According to r2SCAN+rVV10, the Ga₂AlBAs₄(010) surface (#8) (5.7 Å film) has an IP of 5.33 eV. According to r2SCAN+D3(BJ)-ATM, a (100) slab of InGa₃Al₂P₆ (indium gallium aluminum phosphide) (#5) (17.6 Å film) has an IP of 5.66 eV. According to TM, a (110) slab of SrAgBi intermetallic (#216) (10.0 Å film) has an IP of 3.72 eV. According to HSE06, a sheet of Pt3S2Te4 has an IP of 5.03 eV. At the PBEsol level, a 2D slab of Pd₂GeO₆ shows an IP of 7.84 eV. According to N12, the InAlSbAs(11-20) surface (#156) (13.0 Å film) has an IP of 4.59 eV. According to PBEsol, the ErSeO₃Cl(010) surface (#62) (6.9 Å film) has an IP of 6.99 eV. At the r²SCAN level, the GdCuOSe(100) surface (#129) (7.8 Å film) shows an IP of 3.71 eV. According to HSE06, a (0001) slab of Bi₂S₃ (bismuth sulfide) (#167) (6.2 Å film) has an IP of 5.36 eV. According to rSCAN, a 2D slab of TeSe₂ (#166) (2 layers) has an IP of 5.71 eV. At the r²SCAN level, the Cd₃SeTe₂(010) surface (#9) (20.2 Å film) shows an IP of 5.61 eV. According to HSE06, the NaO₂Cl(001) surface (#15) (11.4 Å film) has an IP of 5.81 eV. According to WC, the (010) surface of Ag2HgSiS3Se (Cm) (3.9 Å film) has an IP of 5.27 eV. According to LDA, a 2D slab of MgBi₂F₁₂ (magnesium bismuth fluoride) (#2) (2 layers) has an IP of 10.42 eV. At the HSE06+D3(BJ) level, a 2D slab of NpI₃ (neptunium iodide) (#63) (2 layers) shows an IP of 6.41 eV. According to r2SCAN+D3(BJ)-ATM, the (001) surface of Hg3ZrSe2Br6 (P21/c) (20.3 Å film) has an IP of 6.23 eV. According to LDA, the (010) surface of InGa4P4As (Cm) (7.9 Å film) has an IP of 5.47 eV. At the rVV10 level, a 2D slab of ordered In₀.₅Al₀.₅Cl₃ (#5) (2 layers) shows an IP of 7.99 eV. According to HISS, a (110) slab of CaZnAs (calcium zinc arsenide) (#12) (11.6 Å film) has an IP of 3.39 eV. At the LDA level, neutral antisite S on the Pt sublattice in a sheet of Hf₂Pt₂S₃Se₅ (36-atom cell) (remark: doubtful) shows an IP of 5.77 eV. At the r²SCAN level, a (10-10) slab of ScGaAl₂O₆ (scandium gallium aluminum oxide) (#164) (10.9 Å film) shows an IP of 6.23 eV. According to r²SCAN, the (110) surface of KNa4I5 (I4/mmm) (9.8 Å film) has an IP of 6.11 eV. According to HSE06, the (11-20) surface of Mg2Cd3Te5 (R3m) (6.9 Å film) has an IP of 5.94 eV. At the mBEEF level, the SrAg₂GeS₄(001) surface (#23) (11.4 Å film) shows an IP of 5.36 eV.